DFT results

## rutile germanium oxide (P4_2/mnm), Tc_Ge, charge 0, spin 3/2, about D2h symmetry, nucleus: Ge with 6 O at 1.86 to 1.92 Å, 2.92 Å from the atom with the most spin, mean of 2 alike
DD-PBE0 on HSE06 geometries results
remark: the isotropic part lacks core polarization
isotropic ⁷³Ge hyperfine constant: -10.1 MHz
uniaxial part (A∥ − A_iso)/2 of the Ge-73 hyperfine tensor: -0.26 MHz

## germanium, Pt_Ge, at the measured lattice, charge -1, spin 1/2, about Cs symmetry, nucleus: Ge with 4 Ge at 2.44 to 2.46 Å, 3.87 Å from the atom with the most spin, mean of 2 alike
PBEsol on HSE06 geometries results
remark: not a gapped ground state in this method; sensitive to the k-mesh; rough, as it's sensitive to the k-mesh; the isotropic part lacks core polarization
isotropic ⁷³Ge hyperfine constant: -10.0 MHz
uniaxial part (A∥ − A_iso)/2 of the Ge-73 hyperfine tensor: -0.49 MHz